Crystal	Space group	System	Functional	Result
La2P2RhRu3Si2	C2	-	DFT (PBEsol)	calculated band gap 0.00 eV
zinc sulfide	P3m1	tin atom occupying a sulfur lattice site (Sn(S)) (site 8 of 8), 4.17% Sn	r2SCAN+rVV10	net spin moment of the cell 2 μB; largest spin moment on one atom 0.367 μB
Ba7In3O2	P2/m	yttrium atom occupying a barium lattice site (Y(Ba)) (site 3 of 4), 1 in 14	r2SCAN+D3(BJ)-ATM	density of states within about 0.4 eV of the Fermi level 0.454 states/eV per atom
Cs3Hg4Rb	P1	-	PET-MAD-S 1.6 (machine-learned potential)	volume 45.1 Å³ per atom
Fe5Pt5Pd2	C2/m	(100) surface, 6.0 Å film	DFT (PBEsol)	mean distance to the nearest neighbour 2.534 Å; distance between the film's outermost nuclei 4.792 Å; shortest distance between two atoms 2.479 Å
CI2Y2	R-3m	isolated sheet, 1 layer	DFT-LDA	hole mass (harmonic mean over directions) 0.320 m_e
delafossite copper indium oxide	-	tungsten atom occupying an indium lattice site (W(In)), 1 in 7	DFT (r2SCAN)	net spin moment of the cell 2.927 μB; largest spin moment on one atom 2.121 μB
PdPtSTe3	P3m1	-	rev-vdW-DF2	volume 23.7 Å³ per atom